compound & space group & case & theory & remark & result \\
\hline
monoclinic Ta5S8 & C2/m & at a pressure of 4.5 GPa & r²SCAN+D3(BJ) & - & volume 17.0 Å³ per atom \\
tetragonal Ti2FeIr2PdZn2 & P-4m2 & - & hybrid DFT (HSE06) & without LO-TO splitting & highest zone-center phonon 333 cm⁻¹ \\
Ir5Sn2 & P4/mmm & - & hybrid DFT (HSE06) & - & elastic constant C33 229.7 GPa; elastic constant C44 110.6 GPa; Poisson's ratio (Hill average) 0.329; longitudinal speed of sound in a polycrystal 4.321 km/s; transverse speed of sound in a polycrystal 2.182 km/s; elastic Debye temperature 284.2 K \\
FeCo3Pd3 & Imm2 & at 4 GPa & DFT (r2SCAN) & doubtful: it relaxed to a cell whose proportions differ from the given one's by over 8% & magnetic moment 1.40 μB per atom \\
cubic Rb3CrTe4 & I-43m & -1% (001) biaxial strain & SOGGA & - & magnetic moment 0.12 μB per atom \\
tetragonal Ag9Cu & P4/m & +3% (100) biaxial strain & DFT-LDA & - & density of states within about 0.2 eV of the Fermi level 0.275 states/eV per atom \\
rhombohedral Al7P5As2 & R3m & - & MACE-MPA-0 (machine-learned potential) & - & bulk modulus 92 GPa \\
trigonal AgCoCu2Al6 & P3m1 & - & DFT (r2SCAN) & - & formation energy -0.24 eV per atom \\